Simulation summary

* AlGaInScS6 (R3), point defect Sn(Ga), 1 in 4: GGA-PBE (remark: doubtful) net spin moment of the cell 0.261 μB, largest spin moment on one atom 0.050 μB
* Al4CdZnO8 (F-43m), neutral point defect v(Al), 28-atom cell: DFT-LDA (remark: doubtful) net spin moment of the cell 3 μB
* Ga5AlAs6 (R3), neutral As vacancy (site 4 of 4), 48-atom cell: GGA-PBEsol (remark: doubtful) net spin moment of the cell 0.132 μB, largest spin moment on one atom 0.008 μB
* Y2Zr2O7 (Fd-3m), neutral Zr vacancy, 44-atom cell: r²SCAN net spin moment of the cell 4 μB, largest spin moment on one atom 0.664 μB
* In3PAs2 (I-4m2), neutral point defect As(i), under -1.5% of biaxial strain in the (001) plane, 30-atom cell: revPBE (remark: doubtful: the moment doesn't fit the electron count, so bands are partly filled on this k-mesh) net spin moment of the cell 0.855 μB, largest spin moment on one atom 0.336 μB
* La2ReO5 (P4/n), neutral Li interstitial, 32-atom cell: GGA-PBEsol (remark: doubtful) net spin moment of the cell 0.001 μB, largest spin moment on one atom 0.001 μB
* SnSi5Ge6 (Pm), neutral point defect v(Ge) (site 5 of 6), 24-atom cell: SCAN (remark: doubtful: the moment doesn't fit the electron count, so bands are partly filled on this k-mesh) net spin moment of the cell 0.505 μB, largest spin moment on one atom 0.042 μB
* B1 rubidium hydride, neutral point defect v(H), 32-atom cell: PBE+D3(BJ) net spin moment of the cell 1 μB, largest spin moment on one atom 0.120 μB